Computed values

| Compound | Case | Functional | Remark | Sb 3d binding energy shift relative to defect-free bulk in the initial-state approximation (single atom 0.0 Å from the defect centre) [eV] | Antimony 3d initial-state chemical shift in binding energy, referenced to the perfect lattice and averaged over the 3 atoms in the lower-valued of 2 distinct sets lying 2.9 Å from the centre of the defect [eV] | Initial-state Sb 3d core-level shift (CLS, binding-energy scale) from pristine bulk for one atom in the shell 2.9 Å from the defect center, higher in value of the shell's 2 site classes [eV] | Initial-state Ga 2p core-level shift (CLS) in binding energy vs. pristine bulk, mean over 3 atoms 4.3 Å from the defect centre [eV] | Gallium 2p initial-state chemical shift in binding energy, referenced to the perfect lattice and averaged over the 6 atoms in the lower-valued of 2 distinct sets lying 4.4 Å from the centre of the defect [eV] | Mean Ga 2p BE shift vs. defect-free bulk in the initial-state approximation (3 atoms 4.4 Å from the defect centre, higher-valued of 2 groups at this distance) [eV] |
|---|---|---|---|---|---|---|---|---|---|
| cubic gallium(III) antimonide | point defect Sb_Ga, defect charge of 0 | r²SCAN | such values missed their lab check, which had only other elements; one k-point can split like atoms by about 0.3 eV | 0.48 | 0.02 | 0.23 | 0.04 | 0.01 | 0.09 |